| crystal | symmetry | system | functional | result |
|---|---|---|---|---|
| WMo₃Te₂S₆ | No. 187 | - | r2SCAN+rVV10 | mean phonon frequency ⟨ω⟩ for W atoms 166 1/cm; mean phonon frequency ⟨ω⟩ for Mo atoms 225 1/cm; mean phonon frequency ⟨ω⟩ for Te atoms 148 1/cm; mean phonon frequency ⟨ω⟩ for S atoms 315 1/cm |
| CsNaGa₂H₈ | No. 148 | - | r2SCAN | mean phonon frequency ⟨ω⟩ for Cs atoms 51 1/cm; mean phonon frequency ⟨ω⟩ for Na atoms 123 1/cm; mean phonon frequency ⟨ω⟩ for Ga atoms 117 1/cm; mean phonon frequency ⟨ω⟩ for H atoms 1004 1/cm |
| VO₂ | No. 2 | - | r2SCAN+U | root-mean-square displacement of V along one axis at 298 K 0.068 Å; root-mean-square displacement of O along one axis at 298 K 0.082 Å |
| LaBi₂O₄I | No. 123 | - | r2SCAN | max. phonon frequency 523 1/cm; highest zone-centre LO frequency 507 1/cm; average phonon frequency 229 1/cm; Debye characteristic temperature from the first moment of the phonon spectrum 440 K; width of the widest forbidden frequency range between phonon bands 0 1/cm; zero-point vibrational energy (ZPVE) 42.6 meV/atom |
| Zn2Al3CrO8 | R-3m | - | r2SCAN+U | net magnetization 0.00 Bohr magnetons per atom |
| orthorhombic SrCuO₂ | - | at 300 kelvin | r2SCAN | phonon frequency below which 50% of the heat is carried 65 1/cm; phonon frequency below which 90% of the heat is carried 194 1/cm |
| Zn₂InSbO₆ | No. 146 | - | r2SCAN | P_sp 55.8 μC/cm²; upper limit of the energy barrier to polarisation reversal 19.1 meV/atom; potential-well depth of the polar phase (upper limit) 19.1 meV/atom; upper limit on the intrinsic ferroelectric switching field E_sw 7.6 MV/cm; total-energy difference E(nonpolar reference) − E(polar) 19.1 meV/atom |
| Cs₃V₂Br₉ | No. 194 | - | r2SCAN+U+rVV10 | average volume per atom 32.6 Å^3/atom |